DFT results

Within DFT (r2SCAN), MoTaHf2C4 [R-3m] is found to have a ΔEf of -0.8 eV/atom.

PtCuKS3 [P-31m] was studied in DFT (r2SCAN), where its ΔEf equals -0.7 eV/atom.

Ru4Sc5Sr [P4/nmm] was studied in DFT (r2SCAN), where its ΔEf equals -0.5 eV/atom.

Ti3Mg4O10 [C2/c] was studied in hybrid DFT (HSE06), where its ΔEf equals -3.0 eV/atom.

ScBa3Sb3 [Cmce] was studied in r2SCAN+rVV10, where its ΔEf equals -1.3 eV/atom.

Within DFT (r2SCAN), Li4Zn3S5 [R3m] is found to have a ΔEf of -1.2 eV/atom.

Within HSEsol, AlMg15Te8Se8 [R3m] is found to have a ΔEf of -1.1 eV/atom.

Within DFT (r2SCAN), Ti2Nb2Pt5 [I4mm] is found to have a ΔEf of -0.8 eV/atom.

Within r2SCAN+rVV10, RbAsS6 [P2_1/m] is found to have a ΔEf of -0.4 eV/atom.

ZrIn2Se2 [P-3m1] was studied in r2SCAN+rVV10, where its ΔEf equals -0.8 eV/atom.

Ca7PbNb8F48 [R3m] was studied in DFT (r2SCAN), where its ΔEf equals -3.5 eV/atom.

MnPd4In [P2/m] was studied in DFT (r2SCAN), where its ΔEf equals -0.5 eV/atom.